{"compound": "tetragonal Ti4Ir2Co4NiPtAl4", "space_group": "I-42m, No. 121", "system": "under uniaxial strain of +2% in the [001] direction, other dimensions fixed", "method": "PBEsol", "DOS within ~0.4 eV of E_F [states/eV per atom]": 0.641, "degree of spin polarisation around E_F [%]": 14.79, "maximum local spin moment [μB]": 0.763, "E(ε) − E(0) [meV/atom]": 3.193, "uniaxial stress (tension positive) [GPa]": 4.065}
{"compound": "rhombohedral RuCoNi2Si8", "space_group": "R-3m, No. 166", "system": "uniaxial strain ∥ [1-100]: -3%", "method": "PBEsol", "DOS within ~0.4 eV of E_F [states/eV per atom]": 0.270, "E(ε) − E(0) [meV/atom]": 6.600, "uniaxial stress (tension positive) [GPa]": -5.163}
{"compound": "monoclinic ordered Hf0.6Ti0.4SSe", "space_group": "Cm, No. 8", "method": "rVV10", "DOS within ~0.4 eV of E_F [states/eV per atom]": 0.258}
{"compound": "trigonal PbGe14Si", "space_group": "P3m1, No. 156", "system": "at p = 2 GPa", "method": "LDA", "DOS within ~0.4 eV of E_F [states/eV per atom]": 0.102}
{"compound": "orthorhombic ordered Ni2Si0.5Ge0.5", "space_group": "Pmn2_1, No. 31", "method": "PBEsol", "DOS within ~0.4 eV of E_F [states/eV per atom]": 0.434}
{"compound": "cubic Mo2AuSe4", "space_group": "Fd-3m, No. 227", "system": "cell parameters taken from Cr2AuSe4", "method": "HSE06", "DOS within ~0.4 eV of E_F [states/eV per atom]": 0.302, "degree of spin polarisation around E_F [%]": 89.43, "maximum local spin moment [μB]": 2.207}
{"compound": "HfTa2C", "space_group": "Cmcm", "method": "LDA", "DOS within ~0.4 eV of E_F [states/eV per atom]": 0.499}
{"compound": "monoclinic BaCuMnTe3", "space_group": "P2_1/m, No. 11", "system": "cell parameters taken from BaCuMnSe3", "method": "PBEsol", "DOS within ~0.4 eV of E_F [states/eV per atom]": 0.613, "degree of spin polarisation around E_F [%]": -52.77, "maximum local spin moment [μB]": 1.945}